DFT results

At the PBEsol level, aluminium titanate in No. 58 (at 20 gigapascals) shows an electron effective mass of 1.84 m_e. According to LDA, alpha-SnSe in Pnma (remark: doubtful) has an electron effective mass of 0.11 m_e.